First-principles data

compound, system, method, remark, result
non-crystalline In–Ga–Zn oxide with [In]:[Ga]:[Zn] = 1:2:1, "O atom (bonded to 1 In, 1 Ga and 1 Zn; 2.41 Å from the defect) at an O vacancy with two H 2.2 and 4.7 Å away (charge +2; as one H on metal and a hydroxyl; the missing O was bonded to 2 In, 1 Ga and 1 Zn; the metals nearest to the vacant site are Zn at 2.0 Å, Ga at 2.1 Å, In at 2.5 Å, In at 2.9 Å and Ga at 3.2 Å)", r2SCAN, such values missed their lab check; a learned potential made the glass, C_Q(¹⁷O) 5.54 MHz; electric-field-gradient (EFG) asymmetry η 0.87
Si–N bond rupture upon HF attack on the silicon nitride model compound SiF3-N(SiH3)2 in aqueous media, "2 additional explicit H₂O, etchant at 1 mol L⁻¹, associative reaction path", LC-ωPBE-D3(BJ)/SMD//B3LYP-D4, this method missed its lab check, "relative free energy ΔG of the adduct INT3 at 25 °C with the separated reactants as reference -24.8 kJ mol⁻¹; product-complex free energy at 25 °C, referenced to the free reactants -28.8 kJ mol⁻¹"
low-cristobalite SiO2 (101) facet carrying trimethylsilyloxy groups at 2.4/nm² and OH at 2.4/nm², "N atom (in a molecule with no bond to the surface; bonded to 2 H and N; accepting an H bond from O) of intact adsorbed N2H4, 0.61 nm⁻² coverage", HSE06 ΔSCF on r2SCAN+rVV10 geometries, not checked against measurements; one of several forms of this termination, ΔBE(N 1s) vs. N bonded to 2 H and N in N2H4(g) -0.98 eV
solid Ga(C8H13O3)3 (C8H13O3 has SMILES CC([O-])=CC(=O)OC(C)(C)C), "hypothetical molecular crystal built by substitution into the Al analogue's structure, P21/c, 4 f.u. per primitive cell", rev-vdW-DF2, -, ⟨Ga–O⟩ 1.980 angstrom; shortest intermolecular H···H distance 2.03 angstrom; minimum intermolecular C–H distance 2.72 angstrom; minimum intermolecular O–H distance 2.49 angstrom